First-principles data

- LaGeGa [I-4m2]: MACE-MPA-0 (machine-learned potential) lowest optical phonon at the zone centre (negative if imaginary) -30.85 cm⁻¹
- Br2GeLa2, sheet, +2.4% biaxial strain in its plane: DFT-r2SCAN ionization potential 4.91 eV
- O8Si3Ti [P-4m2], Pmm2 order: DFT-r2SCAN volume 18.6 Å³/atom
- WC-type niobium(III) nitride: SCAN (remark: doubtful: it includes the strain energy of another functional's geometry) energy relative to the rocksalt structure -241.5 meV/atom
- Cu2HfSc [P4/mmm], +1% uniaxial strain along [100]: DFT (LDA) density of states within about 0.2 eV of the Fermi level 1.056 states/eV per atom, energy relative to the unstrained cell 0.175 meV/atom, uniaxial stress, positive in tension 0.466 GPa
- AgGaNi8Zr2 [R3m], -1% biaxial strain in the (0001) plane: DFT-PBE theoretical band gap 0.00 eV
- N4PSc5 [C2/m]: PET-OMAD-S (machine-learned potential) volume 12.5 Å³/atom
- BiSbSeTe2 [P1], +6.75% shear strain between [100] and [001]: r2SCAN+D3(BJ) energy relative to the unstrained cell 10.59 meV/atom, shear stress 1.431 GPa